crystal	symmetry	functional	remark	result
LiMgSn	P63/mmc	r2SCAN+rVV10	-	volume per atom 21 Å3/atom
ZnGa5Se6	P-3m1	r2SCAN+D4	-	volume per atom 24 Å3/atom
NbMoTe	P4/nmm	vdW-DF-cx	-	volume per atom 20 Å3/atom
CaGa2Ge2O8	P21/c	r2SCAN	-	calculated E_gap 3.8 eV
MgAl2Se4	R-3m	r2SCAN+rVV10	-	E_f -1.1 eV per atom
GaSb2O6	P42/mnm	r2SCAN	-	crystal density 6.46 g/cm^3; E_hull (compound itself excluded from the hull) 117 meV/atom; E_coh 4.36 eV per atom; D(E_F) 0.18 per eV per atom
vacancy-ordered double perovskite Rb2PtBr6	-	r2SCAN+rVV10	-	electron density-of-states effective mass 0.98 m0; minimum directional electron effective mass 0.49 m0; maximum directional electron effective mass 0.49 m0; energy separation to the next conduction band at the CBM 1.25 eV; valence-band DOS effective mass 5.67 m0; m_h* along the lightest direction 1.44 m0
Cd2SbI	I-42d	r2SCAN	-	r2SCAN electronic dielectric constant 7.42
NaBe2As2	I4/mmm	r2SCAN+rVV10	-	minimum plasma energy over polarizations 0.52 eV; solar absorption efficiency of a flat surface 41 %; plasmonic figure of merit −ε′/ε″ at 633 nm 0.08; power reflection coefficient at 633 nm 69 %; visible light transmittance of a film 10 nm thick 84 %; absolute reflectance anisotropy between polarizations at 633 nm 61 points
La2GeBr2	P-3m1	r2SCAN+D4	-	calculated lowest direct bandgap 0.67 eV
LiBiS2	R-3m	HSE06	-	calculated E_gap 2.0 eV
Li3AlF6	C2/m	r2SCAN	without LO-TO splitting	top zone-centre optical mode 651 cm-1